DFT results

KNa2AsS4 in I-42m
functional: r²SCANh
calculated VBM–CBM gap: 3.1 eV

Li2LaBiSe3S in #6
functional: rSCAN
calculated VBM–CBM gap: 1.9 eV

rutile iridium oxide, -1% [100] uniaxial strain
functional: revTPSS
calculated VBM–CBM gap: 0.0 eV
expt.: unstrained IrO2 (rutile, P42/mnm): band gap = 0 eV (metallic, no gap)

CsGeF3 in #11
functional: HSE06 hybrid DFT
calculated VBM–CBM gap: 4.9 eV

ZnGa2SiN4 in #121
functional: GW (G0W0@HSE06)
calculated VBM–CBM gap: 4.5 eV

Sr2SnS4 in #11
functional: DFT (PBEsol)
calculated VBM–CBM gap: 2.0 eV

CS14 in #166, at p = 3 GPa
functional: BEEF-vdW
calculated VBM–CBM gap: 2.4 eV

Na2BiInSe4 in #10
functional: r2SCAN meta-GGA
calculated VBM–CBM gap: 1.0 eV

oxygen difluoride (OF2) in #141, at p = 2 GPa
functional: mTASK
calculated VBM–CBM gap: 5.0 eV

In6As2PSb3 in #12
functional: HISS
calculated VBM–CBM gap: 0.0 eV

InSb3STe5 in #6, using the BiSb3STe5 cell parameters
functional: HISS
calculated VBM–CBM gap: 0.6 eV

HfZr2S6 in P-31m
functional: r²SCAN+D3(BJ)
calculated VBM–CBM gap: 1.2 eV

LaAl2Si2 in #164, (0001)-plane biaxial strain: +3%, cell clamped out of plane
functional: r²SCAN+rVV10
calculated VBM–CBM gap: 0.0 eV

Sr3Cu2AgAs3 in #155
functional: HSE06 hybrid DFT
calculated VBM–CBM gap: 0.0 eV

SnTiSSe3 in #156
functional: sX-LDA
calculated VBM–CBM gap: 0.3 eV

V2CSi in #31
functional: HSE06 hybrid DFT
calculated VBM–CBM gap: 0.0 eV

CaFe2Al3 in #123, [110], [001] shear strain component = +2.25%
functional: HSE06 hybrid DFT
calculated VBM–CBM gap: 0.0 eV

CaTlInBr3Cl in #8
functional: DD-RSH-CAM
calculated VBM–CBM gap: 4.7 eV

PbGe5P6 in #8
functional: HSEsol
calculated VBM–CBM gap: 0.0 eV

ZrTa5C6 in P-3m1
functional: rSCAN
calculated VBM–CBM gap: 0.0 eV

BaZnOSe in #186, using the BaZnOS cell parameters
functional: r²SCAN+D3(BJ)
calculated VBM–CBM gap: 2.9 eV

InPd in #194, using the InCu cell parameters
functional: HSE03
calculated VBM–CBM gap: 0.0 eV
expt.: unstrained InPd (B2, Pm-3m): band gap = 0 eV (a metal, no gap)

SrCa3Pb2Sn2O12 in #1
functional: HSE06 hybrid DFT
calculated VBM–CBM gap: 2.7 eV

MnRh2Ga in #225, under uniaxial strain of +1.5% in the [001] direction, other dimensions fixed
functional: r²SCAN+rVV10
calculated VBM–CBM gap: 0.0 eV